Calculated properties

* β-Al1.25In0.25Ga0.5O3/β-Al0.25Ga1.75O3 on β-Ga2O3(010): a dielectric-dependent hybrid + SOC conduction band offset ΔEc (positive if lower in β-Al1.25In0.25Ga0.5O3) -0.502 eV, calculated band gap of β-Al1.25In0.25Ga0.5O3 5.919 eV, calculated band gap of β-Al0.25Ga1.75O3 5.240 eV
* AlN/Al0.75Ga0.25N on Al0.75Ga0.25N(0001): HSE06 + SOC conduction band offset ΔEc (positive if lower in AlN) -0.450 eV, calculated band gap of AlN 5.496 eV, calculated band gap of Al0.75Ga0.25N 4.920 eV